Calculated properties

SrMgNiGa (No. 160) was studied in r2SCAN, where its mean atomic volume equals 23.2 Å³/atom.